DFT results

Formula	System	Functional	Remark	Energy relative to 3 perovskite SrTiO3 + 1 rock-salt SrO [meV per formula unit]
Ruddlesden-Popper Sr4Ti3O10	stress-free	r²SCAN+rVV10	not checked against measurements	-242.3